Simulation summary

Within harmonic transition-state theory on r²SCAN+rVV10//rev-vdW-DF2, the reaction SiH2Cl2* → SiH2Cl* + Cl* on Si-terminated CoSi2(111) precovered with 1.8 PF3 per nm² (1.12 nm² cell) (remark: the same calculation in rev-vdW-DF2 missed its lab check on clean surfaces' barriers) is found to have a log10 of the forward rate constant in s⁻¹ at 200 °C of 4.0, a log10 of the forward rate constant in s⁻¹ at 300 °C of 5.4, a log10 of the forward rate constant in s⁻¹ at 400 °C of 6.3, a log₁₀(k_−1/s⁻¹), reverse step, per site with θ = 1 for each reacting adsorbate, T = 300 °C of -0.6 and a log10 γ (reaction probability per gas-phase collision with the surface, no blocking by the layer, 300 °C) of -6.9.
a zero-bias MIM junction of FE ZrO2(111) (Pca2_1) with Ru(0001) on both sides (6 cation planes thick, hcp Ru strained to fit the film, abrupt single-domain model, polarization counted from cubic fluorite, with 1/2 F added for each outermost cation at its top interface, polarized toward the top interface, at the interface that the polarization points toward) was studied in r²SCAN+rVV10 (remark: not checked against measurements; the film became distorted at an interface; the film reconstructed here), where its interfacial Zr–Ru contact density (Zr in the film, Ru in the electrode) equals 24.1 per nm², its min. contact length (film Zr to electrode Ru) equals 3.15 Å and its mean separation of film Zr and electrode Ru atoms in contact across the interface equals 3.52 Å.
The F_O-F_O complex in quartz-type GeO2 (lowest-energy configuration for each charge state) was studied in HSE06 (remark: the pair may not be bound; its two charges lie on unlike sites or axes; not checked against measurements), where its ε(0/−2) − Ev equals 5.40 eV.
Within r²SCAN with a full core hole, an O atom (neighbours Ga at 1.85 Å (which has 4 O), Ga at 1.90 Å (3 O), Ga at 1.93 Å (4 O); 2.2 Å from the defect) at an O vacancy (charge 0; the missing O was bonded to 4 Ga; nearest metals Ga at 1.8 Å, Ga at 2.1 Å, Ga at 2.3 Å, Ga at 2.3 Å and Ga at 3.2 Å) in amorphous indium gallium oxide with an atomic In:Ga ratio of 1:2 (spectral broadening 1 eV, measured ZnO peak used as the energy calibration standard) (remark: not checked against measurements; a learned potential made the glass) is found to have an O K-edge XAS peak cross-section (1st of 2 peaks) of 1.24 Mb and an absolute height of the 2nd of 2 peaks in the oxygen K-edge absorption spectrum of 0.61 Mb.
Os on Zr's site in monoclinic ZrO2 (P21/c) (charge +3, spin 1/2, about C1 symmetry, nucleus: O with 1 Os at 2.11 Å, 3 Zr at 2.22 to 2.35 Å and 2 O at 2.34 to 2.39 Å, 2.11 Å from the atom with the most spin) was studied in PBEsol on HSE06 geometries, where its ¹⁷O A_iso equals 0.81 MHz, its anisotropic ¹⁷O hyperfine coupling constant b (A∥ = a + 2b) equals 1.93 MHz, its ¹⁷O quadrupolar coupling constant CQ equals -5.66 MHz and its spin-up minus spin-down electron count in the atom's Voronoi cell equals 0.004 electrons.
Within optB86b-vdW, two GaSe-type In2SeTe layers, Te-In-In-Se (from the bottom) on Se-In-In-Te (from the bottom), AbbA BaaB stacked (stacking order: bottom → top, anions: uppercase) (remark: not checked against measurements) is found to have a VBM relative to the vacuum level above of -5.662 eV and an E_CBM − E_vac (top side) of -4.836 eV.
Within r²SCAN, N substituting for O, with H added, near the a-Al2O3/a-In3GaZn2O8 interface (distance from interface 1 into the amorphous In3GaZn2O8: 2.4 Å) (remark: one site in one model; includes a wider rearrangement of the stack; not checked against measurements) is found to have a binding energy of H relative to a free H atom (positive if bound), charge state +3 before and after binding of 3.30 eV and a binding energy of H relative to a free H atom (positive if bound), charge state +2 before and after binding of 3.50 eV.
Within rev-vdW-DF2, the reaction Ir(acac)(CO)2* → Ir(CH3C(O)CC(CH3)O)(CO)2* + H* on Ir(211) precovered with 1.6 acac per nm² (1.82 nm² cell, acac: acetylacetonate) (remark: the layer has a lower arrangement that the search missed; the layer rearranges into a higher form than its reference, and a lower one may exist; the search may have missed a lower arrangement of the layer) is found to have a C–H distance in the transition state, breaking bond of 1.58 Å, an absolute value of the transition-state imaginary frequency, frozen slab of 761 cm⁻¹, a net Bader charge of the adsorbate at the transition state of -0.48 e and a ZPE correction to the forward barrier of -0.16 eV.
an isolated slab with 6 metal-atom layers built from bulk P42/nmc Hf0.5Zr0.5O2 in the (001) orientation (Miller indices referred to a 3.6 × 3.6 × 5.2 Å cell, alternating Hf and Zr planes, 4 H2O adsorbed per 26 Å² cell on each surface) was studied in one-shot HSE06 on r²SCAN+rVV10 orbitals and geometries (remark: not checked against measurements; it may have no barrier to the lower form; some molecules are loosely bound and turn easily; sensitive to the arrangement of H; only metastable; the k-mesh can miss a band edge), where its IE (higher-E_vac face) equals 8.24 eV, its ionisation energy on the lower-vacuum-level side equals 8.16 eV, its higher-vacuum-level-side electron affinity equals 2.21 eV and its electron affinity (EA) on the lower-vacuum-level side equals 2.12 eV.
The F_O-C_O complex in α-Al2O3 (R-3c, No. 167) (charge -3, C1 symmetry, atom: the defect's C, with 5 Al as neighbours) was studied in r²SCAN, where its on-site force constant along the stiffest axis (all other atoms fixed) equals 38.6 eV/Å², its self-force constant along the middle principal axis with the rest of the lattice frozen equals 29.1 eV/Å² and its lowest eigenvalue of the single-atom Hessian (all other atoms frozen) equals 17.4 eV/Å².
N2H4 on the Ru(0001) surface at a hexafluoroacetylacetonate precoverage of 1.3 nm⁻² (1.59 nm² cell, hfac: hexafluoroacetylacetonate) was studied in RPBE//rev-vdW-DF2 (remark: the same calculation in rev-vdW-DF2 missed its lab check on clean surfaces), where its adsorption energy, with more negative values meaning stronger binding equals -1.36 eV.
Within r²SCAN, an O atom (bonded to 1 In and 2 Ga; 2.94 Å from the defect) at interstitial H (charge +1; as a hydroxyl; nearest metals Ga at 2.3 Å, Ga at 2.5 Å, In at 2.5 Å, Ga at 2.6 Å and Ga at 3.0 Å) in amorphous indium gallium oxide with an atomic In:Ga ratio of 1:5 (remark: such values missed their lab check; a learned potential made the glass) is found to have an electric quadrupole coupling constant C_Q of the O-17 nucleus of 6.37 MHz and an electric field gradient asymmetry parameter of 0.28.
the Ti(CH3)Cl3 adsorbate on the Si termination of TiSi2(111) (C54 structure) with an existing iodine adlayer of 5.9 atoms nm⁻² (periodic surface cell of 1.36 square nanometres) was studied in r²SCAN+rVV10//rev-vdW-DF2 (remark: the layer has a lower arrangement that the search missed; a rough estimate, and no saddle; the path's top lies elsewhere), where its barrier to passage of the molecule through the surface layer, measured from the gas phase equals 0.67 eV.
zinc oxide (ZnO) (P63mc, No. 186) (wurtzite-type, uniaxial deformation normal to (0001) without Poisson relaxation) was studied in r²SCAN, where its true stress at 1.2% tensile strain equals 2.56 GPa, its true stress at 3% tensile strain equals 6.57 GPa, its true stress at 6% tensile strain equals 12.8 GPa, its true stress at 9% tensile strain equals 18.5 GPa, its true stress at 12% tensile strain equals 22.8 GPa and its true stress at 13.5% tensile strain equals 23.7 GPa.
Within r²SCAN, nickel silicide (NiSi2) (Fm-3m, No. 225) (fluorite structure, uniaxial tension along [111], all other stress components relaxed) is found to have a [1-10] lateral strain at a longitudinal tensile strain of 1% of -0.2 %, a [1-10] lateral strain at a longitudinal tensile strain of 2.5% of -0.6 %, a [1-10] lateral strain at a longitudinal tensile strain of 5% of -1.3 %, a [1-10] lateral strain at a longitudinal tensile strain of 7.5% of -2.0 %, a [1-10] lateral strain at a longitudinal tensile strain of 10% of -2.5 % and a [1-10] lateral strain at a longitudinal tensile strain of 12.5% of -3.0 %.
Within harmonic transition-state theory on optB88-vdW//rev-vdW-DF2, the reaction Rh(C2H4)2(acac)* → Rh(C2H4)(acac)* + C2H4* on Rh(111) precovered with 7.6 CO per nm² (1.57 nm² cell, acac: acetylacetonate) (remark: the same calculation in rev-vdW-DF2 missed its lab check on clean surfaces' barriers; the barrier may be far too high, as the path may not begin at the reactant's lowest pose; a lower path may have been missed; no saddle was found on the path; may be too fast, as any rise to the separated fragments isn't counted) is found to have a log10 of the forward rate constant in s⁻¹ at 200 °C of 8.7, a log10 of the forward rate constant in s⁻¹ at 300 °C of 10.1 and a log10 of the forward rate constant in s⁻¹ at 400 °C of 11.0.